Calculated properties

formula, space group, system, theory, remark, result
InNbO4, Cmmm, -, DFT-LDA, -, reciprocal of the direction-averaged inverse hole effective mass 1.835 m_e
CsInOS, Pmm2, -, TPSS, -, reciprocal of the direction-averaged inverse hole effective mass 1.204 m_e
sinoite (Si2N2O), -, (100) plane strained biaxially by +3%, DFT (r2SCAN), -, reciprocal of the direction-averaged inverse hole effective mass 2.436 m_e
LaYAl2O6, I-42m, "+3% biaxial strain in the (100) plane, other dimensions held", DFT (PBEsol), -, reciprocal of the direction-averaged inverse hole effective mass 0.964 m_e; energy relative to the unstrained structure 27.70 meV atom⁻¹; direction-averaged in-plane stress σip (positive for tension) 13.22 GPa
Al6PAs5, Cm, -, DFT-LDA, -, reciprocal of the direction-averaged inverse hole effective mass 0.246 m_e
Li2NbBiO6, R-3, (0001) plane strained biaxially by +2.25%, DFT (PBE), doubtful, reciprocal of the direction-averaged inverse hole effective mass 2.409 m_e
TeI2, P4_2/mnm, -, DFT-LDA, -, reciprocal of the direction-averaged inverse hole effective mass 0.582 m_e
Cs2ThF6, P-62m, -, DFT (PBEsol), doubtful, reciprocal of the direction-averaged inverse hole effective mass 8.459 m_e